orthorhombic (Pca2_1) Hf0.5Zr0.5O2(001) ferroelectric capacitor with N-terminated TiN(111) electrodes at zero bias, 8 cation planes thick, ordered alloy, rock-salt TiN strained to fit the film, abrupt single-domain model, polarization counted from cubic fluorite, with 1/2 O added for each outermost cation at its top interface, polarized toward the top interface, at the interface that the polarization points toward
functional: r2SCAN+rVV10
remark: not checked against measurements; an electrode reconstructed
interfacial Zr–Ti contact density (Zr in the film, Ti in the electrode): 5.0 per nm²
d_min(Zr_film–Ti_electrode): 3.49 Å
⟨d⟩ of Zr(film)–Ti(electrode) contacts: 3.57 Å